{"formula": "olivine lithium nickel phosphate", "xc": "revPBE", "remark": "the highest polar mode's", "zone-centre transverse optical phonon frequency [1/cm]": 1059}
{"formula": "CsCl-type thallium(I) bromide", "expt.": "zone-centre TO phonon = 43 cm⁻¹ (table mostly at 300 K)", "xc": "r2SCAN0", "zone-centre transverse optical phonon frequency [1/cm]": 32.2}
{"formula": "zinc-blende GaSb", "sg": "F-43m", "expt.": "zone-centre TO phonon = 230.5 cm⁻¹ (zincblende, 4.2 K, infrared reflection or Raman)", "xc": "OFR2", "zone-centre transverse optical phonon frequency [1/cm]": 226}
{"formula": "rock-salt strontium selenide", "expt.": "zone-centre TO phonon = 141 cm⁻¹", "xc": "vdW-DF2", "zone-centre transverse optical phonon frequency [1/cm]": 124}
{"formula": "pyrochlore Y2Ti2O7", "sg": "Fd-3m", "xc": "RPBE", "remark": "the highest polar mode's", "zone-centre transverse optical phonon frequency [1/cm]": 506}
{"formula": "K3YF6", "sg": "P21/c", "xc": "BLYP", "remark": "the highest polar mode's", "zone-centre transverse optical phonon frequency [1/cm]": 386}
{"formula": "xenotime terbium phosphate", "xc": "r2SCAN+D3", "remark": "the highest polar mode's", "zone-centre transverse optical phonon frequency [1/cm]": 1062}
{"formula": "Ba2CuTeO6", "sg": "C2/m, No. 12", "xc": "BLYP", "remark": "it relaxed far from the starting structure; the highest polar mode's", "zone-centre transverse optical phonon frequency [1/cm]": 599}
{"formula": "cadmium telluride", "expt.": "zone-centre TO phonon = 140 cm⁻¹ (zincblende, 300 K, FIR reflectivity and Raman)", "xc": "BLYP", "zone-centre transverse optical phonon frequency [1/cm]": 118}
{"formula": "scheelite-type calcium molybdate", "xc": "revPBE+D3", "remark": "the highest polar mode's", "zone-centre transverse optical phonon frequency [1/cm]": 781}
{"formula": "sphalerite (zinc sulphide)", "expt.": "zone-centre TO phonon = 272 cm⁻¹ (zincblende, Raman scattering)", "xc": "RPBE", "zone-centre transverse optical phonon frequency [1/cm]": 246}
{"formula": "ZnWO4", "sg": "P2/c", "xc": "PBE+U", "remark": "the highest polar mode's", "zone-centre transverse optical phonon frequency [1/cm]": 822}